{"formula": "amorphous InGaZnO4 of low density (4.75 g/cm³)", "case": "O atom (neighbours Zn at 1.92 Å (which has 4 O), In at 2.00 Å (4 O), In at 2.08 Å (5 O); 2.39 Å from the defect) at an O vacancy (charge +2; the missing O was bonded to 3 In; nearest metals In at 2.4 Å, In at 2.6 Å, In at 2.9 Å, Zn at 3.1 Å and In at 4.0 Å)", "xc": "LAK with a full core hole on r2SCAN geometries", "remark": "such values missed their lab check; a learned potential made the glass", "defect-induced shift of the same atom's O K-edge onset [eV]": -0.86, "ΔE_centroid (O K-edge XAS, relative to the same atom without the defect) [eV]": -0.38}